First-principles data

SrNi4O8 (R-3m, no. 166), S_O (site 2 of 2), sublattice concentration 1/16 by HSE06 (remark: doubtful: the cells may differ in a second way, such as a distortion that only some of them made, so their differences needn't come from the stated change) -> net spin moment of the cell 4 μB, largest spin moment on one atom 1.719 μB